First-principles data

## ZnPd3O6 (space group Cmmm, no. 65)
r2SCAN meta-GGA results
Pugh ratio (K/G): 3.69
longitudinal elastic wave velocity (vl): 6.15 km/s
transverse sound velocity: 2.75 km/s
mean sound speed: 3.10 km/s
T_Debye: 415 K
minimum lattice thermal conductivity κ_min: 1.3 W/(m K)